{"formula": "Al3 cluster adsorbed on clean GaN(10-10)", "case": "most stable structure located, not reacted with the substrate", "xc": "rev-vdW-DF2", "remark": "the same calculation in r2SCAN+rVV10 missed its lab check; the intact adatom is only metastable", "binding energy per atom relative to isolated adatoms (positive = bound) [eV]": 0.38, "single-atom removal energy, referenced to an isolated adatom on the surface [eV]": 0.54}
{"formula": "InGaZnO4 (amorphous, quench rate = 270 K/ps)", "case": "O atom (bonded to 1 In, 1 Ga and 2 Zn; 3.86 Å from the defect) at an O vacancy with one H 2.3 Å away (charge -1; as H on metal; the missing O was bonded to 2 In and 2 Zn; the metals nearest to the vacant site are Zn at 1.6 Å, In at 1.8 Å, Zn at 1.9 Å, In at 2.3 Å and Ga at 3.4 Å)", "xc": "HSE06 on r2SCAN geometries", "remark": "such values missed their lab check; a learned potential made the glass; it may ionize in a larger cell; metals trap two of the electrons, and in HSE06 such forms are almost never as stable as charge +1", "C_Q (e²qQ/h) of ¹⁷O [MHz]": -1.54}
{"formula": "Si(NH2)F2-N(SiH3)2 + NH4⁺/HF2⁻ reaction in water (Si–N cleavage, silicon nitride cluster model)", "case": "with 3 extra water molecules treated explicitly, 1 mol L⁻¹ preassembled etchant, via an associative pathway", "xc": "r2SCAN-D4/SMD//B3LYP-D4", "remark": "this method missed its lab check", "ΔG of adduct intermediate IM4 with respect to the separate reactants at 25 °C [kJ/mol]": -49.1, "Gibbs free energy at 25 °C of the fifth transition structure (breaking Si–N bond) referenced to the infinitely separated reactants [kJ/mol]": -36.9, "relative Gibbs energy of the post-reaction complex (25 °C, separated reactants as zero) [kJ/mol]": -110.5}
{"formula": "Ti(0001) (clean surface)", "case": "ordered monolayer of the phosphonic acid C4H11O3P (R-PO(OH)2 → RPO3H* + ½ H2, R = butyl), Γ = 3.37 molecules nm⁻², 1/cell", "xc": "rev-vdW-DF2", "remark": "not checked against measurements; r2SCAN+rVV10's magnetism here may be an artefact", "substrate workfunction (WF) before SAM deposition [eV]": 4.60}
{"formula": "a single Ta adatom on Cu(110) under 3% of biaxial tension", "xc": "GGA-PBEsol", "remark": "not checked against measurements; the adatom is metastable, as it's lower once it enters or rearranges the surface", "hopping diffusion barrier along the second easiest direction [eV]": 1.958, "E_exch, barrier for swapping with a top-layer atom [eV]": 0.074}
{"formula": "polar o-ZrO2 co-doped on the cation sublattice with Sc (12.5%) and W (6.25%)", "case": "cell and ions relaxed to zero stress, single Zr26Sc4W2O64 SQS cell", "xc": "r2SCAN+rVV10", "remark": "not checked against measurements", "theoretical Eg (counting any defect levels) [eV]": 2.75}
{"formula": "initially bare Si(100), with buckled dimers (p(2×2)), then modified (added HBr: 1.7 per nm²)", "case": "recoil ejection of SiBr from the surface, kick along the outward normal to the group SiBr as a whole, which has 3 Si-Si bonds to the surface and whose Si lies 2.08 Å below the highest atom, 1.18 nm² cell at 0 K", "xc": "r2SCAN meta-GGA", "remark": "Bader's method divides the host's own bonds unreliably", "atoms-in-molecules (AIM) charge on the kicked Si before the impulse [e]": 0.51, "average net atomic charge (Bader) per Si atom bonded to it before the recoil is applied [e]": 0.25}
{"formula": "La-doped antipolar orthorhombic Pbca HfO2 with 6.25% La on the cation sites and 1.56% charge-compensating O vacancies on the O sites", "case": "εxx = εyy = -3% referred to the polar phase's (111) plane, this phase's own lowest-energy orientation, one SQS realization, Hf30La2O63", "xc": "GGA-PBEsol", "remark": "not checked against measurements", "theoretical Eg (counting any defect levels) [eV]": 3.41}
{"formula": "substitutional Zn on the Ti site in amorphous Ti47N33O20", "case": "averaged over sites", "xc": "RPBE on r2SCAN geometries", "remark": "not checked against measurements; a learned potential made the glass", "E_f of the substitutional defect relative to bulk Zn and bulk Ti [eV]": 3.31}
{"formula": "gaseous BH3(NHMe2)", "case": "name: (dimethylamine)trihydridoboron", "xc": "binary-encounter-Bethe (BEB) theory on G0W0 levels//ωB97X-D3(BJ)", "remark": "not checked against measurements", "energy of the electron-impact ionisation cross-section maximum [eV]": 72}
{"formula": "gaseous nHexNH2", "case": "name: hexylamine", "xc": "G0W0@ωB97X-D3(BJ)//ωB97X-D3(BJ)", "negative of the energy of occupied level 1 relative to vacuum, counted from the highest, degenerate levels grouped [eV]": 9.6, "negative of the energy of occupied level 2 relative to vacuum, counted from the highest, degenerate levels grouped [eV]": 11.3, "negative of the energy of occupied level 3 relative to vacuum, counted from the highest, degenerate levels grouped [eV]": 11.8, "negative of the energy of occupied level 4 relative to vacuum, counted from the highest, degenerate levels grouped [eV]": 11.9, "negative of the energy of occupied level 5 relative to vacuum, counted from the highest, degenerate levels grouped [eV]": 12.4, "negative of the energy of occupied level 6 relative to vacuum, counted from the highest, degenerate levels grouped [eV]": 12.9}
{"formula": "reaction Ru(dmpd)2(g) + H2(g) → Ru(s) + 2 Hdmpd(g)", "case": "Hdmpd: 2,4-dimethyl-1,3-pentadiene, dmpd: 2,4-dimethylpentadienyl", "xc": "RPBE//rev-vdW-DF2", "remark": "this method missed its lab check, putting depositions too far uphill", "ΔE_elec of reaction [eV]": -1.73, "reaction Gibbs energy at 200 °C with all gaseous species at partial pressures of 1 bar [eV]": -2.14, "reaction Gibbs energy at 300 °C with all gaseous species at partial pressures of 1 bar [eV]": -2.27, "reaction Gibbs energy at 400 °C with all gaseous species at partial pressures of 1 bar [eV]": -2.38}
{"formula": "GaAl3P4", "sg": "P-43m", "case": "interstitial Mn, an ordered alloy, in the growth that favours it most, with chemical potentials relative to the elements of -0.48 eV for Mn", "xc": "r2SCAN with HSE06 band edges", "remark": "a lower state may be missing; not checked against measurements", "energy of formation for net charge +2 with the electron chemical potential at the VBM [eV]": -0.52, "energy of formation for net charge +1 with the electron chemical potential at the VBM [eV]": 0.83, "energy of formation for net charge 0 with the electron chemical potential at the VBM [eV]": 2.71, "energy of formation for net charge -1 with the electron chemical potential at the VBM [eV]": 5.29, "defect formation enthalpy with the Fermi energy at midgap [eV]": 1.79}
{"formula": "CuAu-I GaAlAs2", "case": "Mn_i center, ordered compound, μi set to the pure elements", "xc": "rev-vdW-DF2 with HSE06 band edges", "remark": "a lower state may be missing; not checked against measurements", "defect formation enthalpy with the Fermi energy at midgap [eV]": 2.19, "most stable charge state with the Fermi level at midgap [e]": 1}
{"formula": "BP", "sg": "F-43m", "case": "in tension along [110], other stresses relaxed", "xc": "r2SCAN meta-GGA", "Cauchy stress at 1% tensile strain [GPa]": 3.88, "Cauchy stress at 2.5% tensile strain [GPa]": 9.30, "Cauchy stress at 5% tensile strain [GPa]": 17.3, "Cauchy stress at 7.5% tensile strain [GPa]": 24.0, "Cauchy stress at 10% tensile strain [GPa]": 29.6, "Cauchy stress at 12.5% tensile strain [GPa]": 34.1}
{"formula": "zinc-blende GaAs", "sg": "F-43m", "case": "N on As's site next to S on As's site, charge 0, spin 1/2, about Cs symmetry, nucleus: S with 4 Ga at 2.42 to 2.72 Å, part of the defect, 2.72 Å from the atom with the most spin", "xc": "HSE06 hybrid DFT", "remark": "this charge is never the stable one; probably depends on the cell's size; the isotropic part lacks core polarization", "smallest-magnitude principal value of the ³³S hyperfine tensor [MHz]": 70.8, "principal component of A(³³S) with the second-largest magnitude [MHz]": 72.8, "largest-magnitude principal component of A(³³S) [MHz]": 79.6}
{"formula": "alpha-quartz SiO2", "sg": "#154", "case": "O_i–Zr_Si center, spin magnetic moments of 1 and 0 μB in charge states +1 and 0, respectively", "xc": "r2SCAN meta-GGA", "remark": "it has rearranged away from the named sites", "ΔQ in the one-dimensional configuration coordinate diagram (+1/0) [amu^½ Å]": 12.45, "maximum atomic displacement between charge states +1 and 0 [Å]": 1.14}
{"formula": "Ge-I", "case": "N_Ge–Al_Ge center, spin magnetic moments of 1 and 0 μB in charge states -1 and -2, respectively", "xc": "HISS", "remark": "one charge is never the lowest (negative U); such values missed their lab check", "vertical excitation energy from the defect level to the CBM, initial charge state -2 [eV]": 0.71, "vertical emission energy for radiative capture of a hole by the defect in charge state -2 [eV]": 0.35}
{"formula": "SiO2 on Si0.75Ge0.25(110) strained to Si", "case": "Si dangling bond (backed by three Si, a centre of the Pb family) near the interface, 0.9 Å into the Si0.75Ge0.25 from interface 1, total charge 0, reaction: Si-H + H2O → Si-OH + H2", "xc": "r2SCAN meta-GGA", "remark": "one path at one site in one model; only H's modes are counted; not checked against measurements", "zero-point energy contribution to the forward reaction barrier for hydrogen (¹H) [eV]": -0.147, "ΔZPE of the forward barrier for D [eV]": -0.104, "ΔE_ZPE,rev (H) [eV]": 0.020, "ZPE(transition state) − ZPE(final state) for deuterium [eV]": 0.014, "change in reaction energy due to zero-point energy, for hydrogen [eV]": -0.167, "ZPE(final state) − ZPE(initial state), D isotope [eV]": -0.118}
{"formula": "hydroxylated w-ZnO(10-10) (3.0 terminal OH, 3.0 bridging OH and 3.0 H2O per nm²)", "case": "reaction O-H* + BCl3 → O-BCl2* + HCl (first ligand exchange), 1.34 nm² surface cell", "xc": "rev-vdW-DF2//r2SCAN+rVV10", "remark": "r2SCAN+rVV10 missed its lab check on barriers; other bonds change too; the products lie above the transition state; the saddle covers only part of the step", "barrier height referenced to the adsorbed state [eV]": 0.47, "ΔETS with reactants at infinite separation as reference [eV]": -1.15}
{"formula": "Br-doped cubic ZnS (F-43m) with 6.25% of the S sites substituted (1.6×10²¹ cm⁻³)", "case": "neutral dopants in a periodic supercell, undoped r2SCAN lattice parameters, without SOC", "xc": "r2SCAN meta-GGA", "remark": "not checked against measurements", "electron Fermi energy (EF − Ec) from the unperturbed host band structure at the same carrier concentration [eV]": 1.178, "Fermi-level DOS of the undoped crystal in the rigid-band approximation (RBA) at the same electron density n [per eV per cm³]": 8.2e+21}
{"formula": "pristine amorphous Al2O3 surface", "case": "recoil ejection of Al from the surface, 1.11 nm² slab at 0 K, Al launched along the outward normal from 1.23 Å below the top atom, 4 bonds to substrate O", "xc": "r2SCAN+rVV10 on r2SCAN geometries", "remark": "not checked against measurements; a learned potential made the glass", "energy cost of removing a neutral aluminum atom with all atomic positions fixed [eV]": 15.46}
{"formula": "N diffusion along the Σ5 (001) twist grain boundary in bcc Mo", "xc": "r2SCAN meta-GGA", "remark": "this method missed its lab check", "migration activation energy Em of the N interstitial along [310] [eV]": 1.77, "migration activation energy Em of the N interstitial along [-130] [eV]": 1.77}
{"formula": "CH2CHCH2 on MnP-type RhSi(011) (axes b < a < c), Si termination, precovered with 10.1 Si per nm²", "case": "surface cell area 1.58 nm²", "xc": "RPBE//rev-vdW-DF2", "remark": "the same calculation in rev-vdW-DF2 missed its lab check on clean surfaces; the surface itself rearranges; an adsorbed state may be short-lived; the search may have missed a lower arrangement of the layer", "energy of formation from CH4(g) and H2(g) [eV]": 3.07, "adsorption energy relative to that on the clean surface (positive = destabilized) [eV]": 0.02}
{"formula": "WC-type TaN", "case": "migration of the Au_Ta–Va_Ta pair, path: the lowest for long-range travel within one plane", "xc": "RPBE", "remark": "a rival form or path lies close; not checked against measurements", "lowest principal value of the elastic dipole difference, saddle point minus orientation-averaged ground state (positive = expansive) [eV]": -4.3, "middle eigenvalue of ΔP = P_saddle − ⟨P_ground state⟩, with ⟨ ⟩ the average over orientations (positive for lattice expansion) [eV]": -2.8, "largest eigenvalue of ΔPij = Pij(saddle) − ⟨Pij(ground state)⟩ averaged over orientations (positive for lattice expansion) [eV]": 12.9}
{"formula": "reaction Hf(CH3)2Cp2* → Hf(CH3)Cp2* + CH3* on Hf/N-terminated HfN(100)", "xc": "rev-vdW-DF2", "stretched Hf-C bond length in the TS geometry (bond breaking) [Å]": 3.04, "rigid-slab imaginary frequency at the first-order saddle point, given as a positive number [cm⁻¹]": 39, "q_ads(TS), net Bader charge [e]": -0.80, "ΔZPE‡ (forward) [eV]": -0.06}
{"formula": "hydroxylated monoclinic (-111) HfO2 with surface densities of 2.3 × 10¹⁴ cm⁻² terminal OH, 2.3 × 10¹⁴ cm⁻² bridging OH and 2.3 × 10¹⁴ cm⁻² H2O", "case": "C atom (bonded to 2 H, C and S) of intact adsorbed EtSH, at a coverage of 0.76/nm²", "xc": "r2SCAN ΔSCF on r2SCAN+rVV10 geometries", "remark": "not checked against measurements", "C 1s XPS binding-energy shift relative to C bonded to 2 H, C and S in gas-phase C2H5SH [eV]": -0.96, "initial-state part of the C 1s shift (relative to C bonded to 2 H, C and S in gaseous EtSH) [eV]": 0.32, "final-state (screening) part of the C 1s shift (relative to C bonded to 2 H, C and S in gaseous EtSH) [eV]": -1.28}
{"formula": "N2H4* dissociation to NH2NH* and H* on the Rh(111) surface with 1.9 preadsorbed EtCp ligands per nm²", "case": "surface cell area 1.57 nm²", "xc": "harmonic transition-state theory on optB88-vdW//rev-vdW-DF2", "remark": "the same calculation in rev-vdW-DF2 missed its lab check on clean surfaces' barriers; any barrier to entering the layer is left out", "log10 of the probability of reaction per impinging gas molecule at 300 °C, provided the layer does not block it": -0.7}
{"formula": "ZrO2 (polar orthorhombic Pca2₁) doped with La on 6.25% of the cation sublattice and charge-balanced by vacancies on 1.56% of O sites", "case": "film orientation (001), +1% biaxial strain, single quasi-random Zr30La2O63 supercell, lowest unconstrained path located for switching 32 formula units", "xc": "r2SCAN+rVV10", "remark": "not checked against measurements", "polarization reversal barrier [meV per formula unit]": 20.2}
{"formula": "otherwise clean InP(110)", "case": "reaction Al(CH3)2* → AlCH3* + CH3* (decomposition of an adsorbed fragment; the group's CH3 moves to a surface In atom that is bonded to its site, and its Al atom bonds to a surface P atom that is two bonds from its site) at two bonded surface atoms (In-CH3 and P-Al(CH3)2), 1.47 nm² cell", "xc": "transition-state theory on ωB97M-V//r2SCAN+rVV10", "remark": "r2SCAN+rVV10 missed its lab check on barriers; the surface rearranged as it relaxed", "decadic logarithm of the kinetic constant in 1/s from the starting configuration of the reaction path at 400 °C": 7.3, "decadic logarithm of the kinetic constant in 1/s from the starting configuration of the reaction path at 550 °C": 8.3, "decadic logarithm of the kinetic constant in 1/s from the starting configuration of the reaction path at 700 °C": 9.0}
{"formula": "P42/nmc tetragonal ZrO2, Al on 12.5% of cation sites, compensating O vacancies on 3.12% of O sites", "case": "εxx = εyy = 0% referred to the polar phase's (111) plane, this phase's own lowest-energy orientation, one SQS realization, Zr28Al4O62", "xc": "r2SCAN meta-GGA", "remark": "the same calculation in r2SCAN+rVV10 missed its lab check; the polar phase is strongly distorted; the tetragonal cell is distorted, and is tetragonal only on average", "relative energy (polar Pca2_1 film = 0) [meV per formula unit]": -28.0}
{"formula": "bare InN(000-1)-2×2 surface with In adatoms", "case": "reaction CH4(g) → CH3* + H* (dissociative adsorption; CH3 goes to the In adatom and H to the N rest atom) at an adatom and the nearest rest atom (bare In and bare N), 1.30 nm² surface cell", "xc": "transition-state theory on HSE06-D3(BJ)//r2SCAN+rVV10", "remark": "r2SCAN+rVV10 missed its lab check on barriers; a spin crossing wasn't calculated", "decadic logarithm of the rate per available site in 1/s, from the gas phase over the barrier, at 1 Torr and 400 °C": 3.4, "decadic logarithm of the rate per available site in 1/s, from the gas phase over the barrier, at 1 Torr and 550 °C": 3.7, "decadic logarithm of the rate per available site in 1/s, from the gas phase over the barrier, at 1 Torr and 700 °C": 4.0, "log10 of the rate constant in s⁻¹ from the adsorbed state at 400 °C": 9.8, "log10 of the rate constant in s⁻¹ from the adsorbed state at 550 °C": 10.4}